Calculated properties

ZrNiGe2 (Pmn21), (100) surface, 7.8 Å film by vdW-DF-cx -> density of states within about 0.2 eV of the Fermi level 0.463 states/eV per atom
γ-TiAl (P4/mmm, tetragonal) by DFT-PBE -> density of states within about 0.2 eV of the Fermi level 0.887 states/eV per atom, mean Fermi velocity 3.758 10⁵ m/s